First-principles data

Within GGA-PBE, Nb2 O9 Pb3 Zr1 (space group Pm) is found to have an average distance from the Nb site to its 5 nearest neighbors of 2.041 Å.

Nb1 O5 W1 (space group Pmmm) was studied in GGA-PBEsol (remark: doubtful), where its average distance from the Nb site to its 5 nearest neighbors equals 1.942 Å.